Calculations on TiFeIrIn (space group F-43m) with HSE yield a volume of 14.7 A^3/atom. With GGA-PBEsol, we obtain for cubic BeSiB (space group F-43m, cubic) (keeping the BeAlB lattice) an average DOS within approximately ±0.2 eV of the Fermi level of 0.363 states/eV per atom, an average band velocity magnitude at EF of 9.686 10⁵ m/s, a ħω_p (directional average) of 9.841 eV and a direction-averaged ρλ of 5.363 10⁻¹⁶ Ω m². Calculations on Mn2AlGe (space group I4mm) (on the lattice of Mn2GaGe) with r²SCAN yield a calculated electronic band gap of 0.00 eV. Calculations on rhombohedral Cd2YAsO6 (space group R3, rhombohedral) with GGA-PBEsol yield a volume of 12.0 A^3/atom.